DFT results

Task: estimate the r2SCAN+rVV10 result for BaAu2S8O28 (C2, monoclinic).
Answer: formation energy from the elements -1.3 eV/atom

Q: What does r2SCAN+rVV10 give for Cs2RbCuS2 (C2/c, monoclinic)?
A: The volume is 36 Å^3/atom.

Task: estimate the r2SCAN+rVV10 result for TlBa2BiS4 (Cmmm, orthorhombic).
Answer: magnetization M 0.0 Bohr magnetons per atom

Task: estimate the r2SCAN result for Ca2ZnGa3 (P6/mmm, hexagonal).
Answer: formation energy from the elements -0.5 eV/atom

Q: What does r2SCAN, with polar phonons by Feynman's polaron give for pyrite-type MgSe2 (Pa-3)?
A: The phonon-renormalised electron mass (Fröhlich polaron) is 0.812 m0.

Task: estimate the HSE06 result for YB3O6 (P6_3/m, hexagonal).
Answer: calculated smallest direct band-gap energy Eg,dir 6.05 eV

Q: What does PBEsol give for BaPdH2 (P4/mbm, tetragonal)?
A: The magnetization M is 0.0 Bohr magnetons per atom.

Q: What does r2SCAN give for BeVO2(PO4) (P1, triclinic)?
A: The D_calc is 2.75 g/cm^3, the ΔE vs. competing phases is 5 meV atom⁻¹ and the cohesive energy Ec is 5.78 eV/atom.

Task: estimate the rev-vdW-DF2 result for TaI5 (Pnma, orthorhombic).
Answer: volume 38 Å^3/atom

Task: estimate the HSE06+D3 result for ScO(OH) (Cmc2_1, orthorhombic).
Answer: calculated smallest direct band-gap energy Eg,dir 6.35 eV, D_calc 3.15 g/cm^3 and ΔE vs. competing phases 15 meV atom⁻¹
Measurements on ScO(OH) (orthorhombic, Cmcm) find a density of 3020 kg/m³.

Q: What does r2SCAN give for Mn2TiGa (Fm-3m, cubic)?
A: The D_calc is 6.63 g/cm^3, the cohesive energy Ec is 3.77 eV/atom and the total density of states (TDOS) at EF is 0.69 per eV per atom.

Task: estimate the Boltzmann equation in PET-OMAD (on a structure that the potential relaxed and DFT didn't) result for SrGeS2 (P2_1/m, monoclinic) (temperature: 300).
Answer: Λ at κ_cum/κL = 0.5 (MLP-based phonon BTE, 300 K) 30.2 nm

Q: What does r2SCAN give for La2CuGe6 (Amm2)?
A: The current spin polarisation (positive for majority spin) is 0.0 %, the smallest principal value of the plasma frequency tensor is 2.26 eV, the ωp (maximum over directions) is 4.19 eV, the resistivity–mean free path product is 26.7 10⁻¹⁶ Ω m², the resistivity–mean free path product along the most favorable axis is 20.4 10⁻¹⁶ Ω m² and the resistivity × electron MFP, worst axis is 48.3 10⁻¹⁶ Ω m².

Q: What does r2SCAN+rVV10 give for double perovskite Cs2InSbCl6?
A: The volume is 34 Å^3/atom.

Q: What does a calculation of effective masses (r2SCAN on HSE06+D3's structure, without spin-orbit coupling) give for Cu9Ga13S24 (P-4, tetragonal)?
A: The direction-averaged hole mass is 2.62 m0, the electron density-of-states effective mass is 0.45 m0, the minimum directional electron effective mass is 0.33 m0, the largest principal value of the conduction-band effective mass tensor is 5.19 m0, the interband spacing to the next-higher band at the electron band edge is 0.38 eV and the hole density-of-states effective mass is 2.54 m0.

Q: What does r2SCAN give for Tb2Mg3Si3O12 (Iba2, orthorhombic) (remark: without LO-TO splitting)?
A: The ω_max(Γ) is 1021 cm-1.